Computed values

GeSi2N4 (P21/m), (010) surface, 5.9 Å film by r2SCAN meta-GGA → ionization potential (IP) 6.43 eV
InScAlN3 (P3m1, #156), nitrogen-site oxygen (next to 3 In and 3 Sc), 8.33% O doping by r2SCAN meta-GGA → cell length a 3.118 angstrom, c-axis length 7.700 angstrom, average bond length at the dopant site (6 nearest neighbors) 2.287 angstrom, change in average atomic volume -0.016 %
D019 WCo3, (0001) slab, 4.1 Å thin film by DFT (PBE) → mean density of states in a window of roughly ±0.2 eV centred on EF 1.144 states/eV per atom, spin polarization around the Fermi energy -71.12 %, highest spin magnetic moment among all atomic sites 0.788 Bohr magnetons
InGa2Al2Sb5 (Cm) by r2SCAN meta-GGA (remark: doubtful: it includes the strain energy of another functional's geometry) → mixing energy relative to In3Al2Sb5 and Ga3Al2Sb5 in the Imm2 structure 4.964 meV per atom
ordered In0.5Ga0.5S (P3m1, #156), two-dimensional (2D) nanosheet, thickness 1 layer by PBE+D2 (remark: doubtful: it includes the strain energy of another functional's geometry) → heat of formation -0.47 eV per atom
Ta3Ti (Fm-3m, #225) by DFT (PBE) → atomic volume 18.0 Å^3/atom
Hg2Zn4Se3Te3 (P3m1, #156), tellurium-site iodine (site 2 of 3), 1 out of 9 by DFT (PBEsol) → energy of substitution 0.54 eV
NiIrGe (P4/nmm, #129), nickel-site cobalt, 25% Co doping by r²SCAN+rVV10 (remark: doubtful: the average over energy may be far from the value at the Fermi level itself, and can even change the other way) → mean density of states in a window of roughly ±0.4 eV centred on EF 0.613 states/eV per atom
Al3As2Sb (I-4m2), (100) surface, 8.3 Å film by HSE06 hybrid DFT → calculated lowest direct band-gap energy E_dir 1.933 eV
In2AlAs3 (I-4m2, #119) by HSE06@PBE → calculated VBM–CBM gap 0.77 eV
Mg2CdZnO4 (Pm), neutral Mg-on-Zn antisite, 32-atom cell, from the pure elements by PBE+D3 (remark: doubtful: it includes the strain energy of another functional's geometry) → formation energy -2.22 eV
ZrTi2N3 (C2/c, #15) by DFT-LDA → mean density of states in a window of roughly ±0.4 eV centred on EF 0.398 states/eV per atom
Bi2O2Te (I4/mmm, #139), (101) slab, 7.7 Å thin film by DFT (PBE) → calculated lowest direct band-gap energy E_dir 1.197 eV
Cs2PbSnI4Br2 (Pmmm, #47) by DFT (PBEsol) → atomic volume 44.8 Å^3/atom
CdZrSb2 (P3m1, #156) by PET-MAD-S 1.6 (machine-learned potential) → stiffness matrix element C44 14.66 GPa, Voigt-Reuss-Hill Poisson ratio ν_VRH 0.349
Ru2GaP (P21, #4) by PET-MAD-S 1.6+D3(BJ) (machine-learned potential) (remark: without LO-TO splitting) → highest optical phonon frequency at Γ 454 cm⁻¹